Simulation summary

- BaZnOTe (P6_3mc): HSE theoretical band gap 2.98 eV
- Sn3S4Te2 (P-3m1): LDA theoretical band gap 0.00 eV
- CsAg2RhF6 (R-3), +0.8% uniaxial strain along [11-20]: HSE theoretical band gap 3.92 eV
- Ti3Co (P63/mmc): r²SCAN theoretical band gap 0.00 eV; vs measured: Ti3Co (phase not stated): band gap 0 eV (a metal, no gap)